DFT results

CsReBr$_{4}$ [No. 15] by r2SCAN+rVV10 → heat of formation -0.79 eV/atom; vs measured: Cs2Re2Br8 (phase not stated): formation enthalpy = -1171 kJ/mol (from heat of oxidation in aqueous bromate, solution calorimetry)
Ti$_{2}$SiO$_{6}$ [No. 43] by DFT-r2SCAN → heat of formation -3.09 eV/atom
Mn$_{4}$TaS$_{8}$ [No. 156] by DFT-r2SCAN → heat of formation -0.90 eV/atom
K$_{2}$CoMnS$_{4}$ [No. 13] by DFT-r2SCAN → heat of formation -1.01 eV/atom
intermetallic TbPd3PtCd3 [R-3m, #166] by DFT-r2SCAN → heat of formation -0.62 eV/atom
CsCrS$_{2}$ [No. 166] by DFT-PBE → heat of formation -0.85 eV/atom
K$_{2}$LiNbO$_{4}$ [No. 82] by DFT-r2SCAN → heat of formation -2.44 eV/atom
LaFe$_{2}$Pt$_{3}$ [No. 191] by DFT-r2SCAN → heat of formation -0.64 eV/atom
ScHfFe4 [R-3m] by DFT-r2SCAN → heat of formation -0.23 eV/atom
LiTiAu2Sn2 [I-42d] by DFT-r2SCAN → heat of formation -0.43 eV/atom
CsPbLuF$_{6}$ [No. 7] by DFT-PBE → heat of formation -3.19 eV/atom
K$_{2}$AgNiF$_{6}$ [No. 127] by r2SCAN+U → heat of formation -2.36 eV/atom